DFT results

crystal, system, theory, remark, net Bader charge on the adsorbate [e], vacuum level shift on adsorption [eV], magnitude of the adsorbate's Hirshfeld spin moment [μB]
NO on rutile SnO₂(110) with a fluorinated surface of 4.7 terminal and 4.7 bridging F per nm², "non-dissociative adsorption, θ = 0.78 nm⁻²", r2SCAN+rVV10, "the gap nearly closes, so it's sensitive to the cell and method", 0.48, -1.71, 0.42